MoSeTe, freestanding sheet / optB88-vdW (remark: without LO-TO splitting) / highest optical phonon frequency at Γ 308 1/cm
intermetallic La<sub>2</sub>Pt<sub>3</sub>Pd<sub>3</sub> in P-4m2, (100) plane strained biaxially by -1% / DFT (LDA) (remark: doubtful) / DOS within ~0.2 eV of E<sub>F</sub> 0.457 states/eV per atom
BaSrMn<sub>2</sub>O<sub>6</sub> (barium strontium manganese oxide) in P-6m2, +2.4% strain along [1-100], no Poisson relaxation / DFT (r2SCAN) (remark: not the ground state; doubtful) / directionally averaged hole effective mass (harmonic mean) 3.193 m_e
HfTa<sub>3</sub>C<sub>2</sub>N<sub>2</sub> in P3m1 / DFT (LDA) / computed bandgap 0.00 eV